Simulation summary

Ga4TeSe3 in #156, under biaxial strain of +2.4% in the (0001) plane by PET-OMat-S+D3(BJ) (machine-learned potential) => energy difference ΔE with respect to the unstrained lattice 8.749 meV/atom, mean in-plane stress (negative in compression) 2.199 GPa
W3MoGe2Si6 in #12, -3% (100) biaxial strain, out-of-plane dimension fixed by PET-OMat-S (machine-learned potential) => energy difference ΔE with respect to the unstrained lattice 42.24 meV/atom, mean in-plane stress (negative in compression) -17.46 GPa
Ge2BiSbS5 in #160, +1.5% strain applied along the [1-100] axis by rev-vdW-DF2 => energy difference ΔE with respect to the unstrained lattice 0.888 meV/atom, applied uniaxial stress (σ > 0 for tension) 0.864 GPa
cubic BaTiO3 in #221, under biaxial strain of +2.4% in the (111) plane by PBE+U => energy difference ΔE with respect to the unstrained lattice 15.67 meV/atom, mean in-plane stress (negative in compression) 7.825 GPa
Ba2MnCdO4 in #123, under biaxial strain of +1.2% in the (001) plane by MACE-MPA-0 (machine-learned potential) => energy difference ΔE with respect to the unstrained lattice 1.813 meV/atom, mean in-plane stress (negative in compression) 1.248 GPa
Be5Fe2Al4 in #12, +2.4% (001) biaxial strain, out-of-plane dimension fixed by PET-OMat-S (machine-learned potential) => energy difference ΔE with respect to the unstrained lattice 13.14 meV/atom, mean in-plane stress (negative in compression) 7.318 GPa
Ge3C in #12, under biaxial strain of -2% in the (010) plane by SevenNet-0 (machine-learned potential) => energy difference ΔE with respect to the unstrained lattice 3.297 meV/atom, mean in-plane stress (negative in compression) -1.548 GPa
CuGaW2O8 in #15, +2% (100) biaxial strain, out-of-plane dimension fixed by r²SCAN => energy difference ΔE with respect to the unstrained lattice 9.648 meV/atom, mean in-plane stress (negative in compression) 7.254 GPa
TiOsP in #189, under biaxial strain of -1% in the (10-10) plane by GGA-PBEsol => energy difference ΔE with respect to the unstrained lattice 4.230 meV/atom, mean in-plane stress (negative in compression) -4.697 GPa
Ir2Co5Ni in #12, +0.8% strain applied along the [100] axis by MACE-MPA-0 (machine-learned potential) => energy difference ΔE with respect to the unstrained lattice 0.796 meV/atom, applied uniaxial stress (σ > 0 for tension) 2.645 GPa
Al4N3F3 in #5, under biaxial strain of -2% in the (001) plane by PET-OMAD-S+D3(BJ) (machine-learned potential) => energy difference ΔE with respect to the unstrained lattice 9.035 meV/atom, mean in-plane stress (negative in compression) -7.884 GPa
Ge3Si11 in R3m, -0.5% uniaxial strain along [0001] by GGA-PBEsol => energy difference ΔE with respect to the unstrained lattice 0.302 meV/atom, applied uniaxial stress (σ > 0 for tension) -0.911 GPa